{"compound": "Ag2CdGeSe2S2", "space_group": "#42", "method": "r2SCAN", "net spin moment [μB per atom]": 0.00}